Simulation summary

Q: What does r2SCAN give for an H atom (neighbours Ga at 1.55 Å (which has 3 O), In at 2.03 Å (5 O); nearest O at 2.52 and 2.58 Å; H at 2.03 Å) at an O vacancy holding two H (charge 0; as two H on metals; the missing O was bonded to 1 In, 2 Ga and 1 Zn; nearest metals Ga at 2.0 Å, Ga at 2.2 Å, In at 2.3 Å, Zn at 2.8 Å and Ga at 3.4 Å) in In-Ga-Zn oxide (amorphous, 2:3:1 metal atomic ratio) (remark: such values missed their lab check, which had only other elements; a learned potential made the glass)?
A: The C_Q (e²qQ/h) of ²H is 0.089 MHz and the ηQ is 0.20.